## Sc2NbNi9 (P63/mmc), (0001) surface, no spin
r2SCAN results
work function: 4.53 eV

## MgMnGe (P4/nmm), (001) surface
r2SCAN results
work function: 3.46 eV